Calculated properties

Calculations on TeSe [P1] with rev-vdW-DF2 yield a formation energy of -0.02 eV/atom.

Calculations on cubic TiIrBe2 [Fm-3m] with r2SCAN yield a formation energy of -0.60 eV/atom.

With r2SCAN, we obtain for tetragonal Mo3Si4 [I4/mmm] a formation energy of -0.41 eV/atom.

Calculations on rhombohedral GaAl7O12 [R-3] with r²SCAN+rVV10 yield a formation energy of -3.21 eV/atom.

With r2SCAN, we obtain for rhombohedral Zn4Te3S [R3m] a formation energy of -0.61 eV/atom.

With r2SCAN, we obtain for monoclinic Ba3CuZn3 [C2/m] a formation energy of -0.13 eV/atom.

With r2SCAN, we obtain for Y3AlN2 [P63/mmc] a formation energy of -1.36 eV/atom.

With r2SCAN, we obtain for orthorhombic ZnAlAsS [Pmn21] a formation energy of -0.80 eV/atom.

With r2SCAN, we obtain for Ba3IrO6 [C2/m] a formation energy of -2.23 eV/atom.

With HSE06, we obtain for monoclinic LaGaTe2 [P21/m] a formation energy of -1.26 eV/atom.

Calculations on rhombohedral Sr2LaN2 [R-3m] with r2SCAN yield a formation energy of -1.01 eV/atom.

Calculations on hexagonal BaCuGa [P63/mmc] with r2SCAN yield a formation energy of -0.23 eV/atom.